Q: What does GGA-PBEsol give for tetragonal Ba2BiSbO6 (P4/mmm)?
A: The a-axis lattice constant is 4.299 Å, the unit-cell edge length c is 8.561 Å, the theoretical density is 7.360 g/cc, the nearest-neighbor distance averaged over all atoms is 2.282 Å and the average nearest-neighbor distance around Bi (CN = 6) is 2.190 Å.

Q: What does GGA-PBEsol give for orthorhombic FeCoNi (Imm2)?
A: The a-axis lattice constant is 2.445 Å, the unit-cell parameter b is 3.515 Å, the unit-cell edge length c is 7.457 Å, the theoretical density is 8.991 g/cc, the nearest-neighbor distance averaged over all atoms is 2.445 Å and the separation of the closest pair of atoms is 2.445 Å.

Task: estimate the GGA-PBEsol result for hexagonal HfZr (P-6m2).
Answer: a-axis lattice constant 3.174 Å, unit-cell edge length c 5.060 Å, theoretical density 10.14 g/cc, nearest-neighbor distance averaged over all atoms 3.124 Å and separation of the closest pair of atoms 3.124 Å

Task: estimate the GGA-PBE result for La substituting for Ba in Ba2NbTiO6 (P4/mmm) (12.5% La).
Answer: a-axis lattice constant 4.075 Å, unit-cell edge length c 8.145 Å, average distance from the dopant site to its 12 nearest neighbors 2.827 Å and per-atom volume change ΔV/V_0 -0.487 %

Task: estimate the GGA-PBE result for tetragonal CoNi2Si6 (I4/mmm).
Answer: a-axis lattice constant 3.819 Å, unit-cell edge length c 16.20 Å, theoretical density 4.846 g/cc, nearest-neighbor distance averaged over all atoms 2.325 Å and separation of the closest pair of atoms 2.320 Å

Experiment gives Mg2GeO4 (Fd-3m) a = 8.225 Å (spinel).
Q: What does r²SCAN give for Mg2GeO4 (Fd-3m)?
A: The a-axis lattice constant is 8.242 Å.

Q: What does GGA-PBE give for CaAg (R-3m)?
A: The a-axis lattice constant is 5.265 Å, the unit-cell edge length c is 6.439 Å, the theoretical density is 4.768 g/cc, the nearest-neighbor distance averaged over all atoms is 3.220 Å and the average nearest-neighbor distance around Ca (CN = 8) is 3.223 Å.

Task: estimate the GGA-PBEsol result for Cd substituting for Al in Sc4AlN5 (R-3m) (1 in 4).
Answer: a-axis lattice constant 3.143 Å, unit-cell edge length c 38.09 Å, average distance from the dopant site to its 6 nearest neighbors 2.281 Å and per-atom volume change ΔV/V_0 2.252 %

As measured, BaCd11 (I41/amd) has a = 12.04, c = 7.74 Å (tetragonal).
Q: What does r²SCAN give for tetragonal BaCd11 (I41/amd)?
A: The a-axis lattice constant is 12.06 Å and the unit-cell edge length c is 7.795 Å.

Task: estimate the GGA-PBE result for the point defect Mn(Re) in orthorhombic TaRe (Cmmm) (1 out of 16).
Answer: a-axis lattice constant 3.196 Å, unit-cell parameter b 4.584 Å, unit-cell edge length c 4.456 Å, average distance from the dopant site to its 8 nearest neighbors 2.763 Å and per-atom volume change ΔV/V_0 -0.424 %

Task: estimate the r²SCAN result for the point defect P(S) in a sheet of HfTiS2Se2 (1 out of 12).
Answer: a-axis lattice constant 3.596 Å, unit-cell parameter b 6.231 Å, thickness d from the bottommost to the topmost atom 3.150 Å, average distance from the dopant site to its 3 nearest neighbors 2.490 Å and relative variation of the area per atom -0.644 %

Q: What does GGA-PBEsol give for orthorhombic NaCoO2 (Pmmn)?
A: The a-axis lattice constant is 2.829 Å, the unit-cell parameter b is 4.301 Å, the unit-cell edge length c is 6.277 Å, the theoretical density is 4.954 g/cc, the nearest-neighbor distance averaged over all atoms is 1.954 Å and the separation of the closest pair of atoms is 1.866 Å.